First-principles data

Formula; Symmetry; System; Theory; Remark; Volume [Å³ per atom]
C2N2O; Cmce; -; DFT-LDA; -; 15
LiMgFeO3; Imm2; uniaxially strained by -0.75% along [001]; DFT (PBEsol); doubtful: it relaxed to a cell whose proportions differ from the given one's by over 8%; 9
LuWN3; C2/m; -; r2SCAN meta-GGA; -; 14
Ba2FePbO6; Fm-3m; pressure: 9 GPa; TM; not the ground state; 13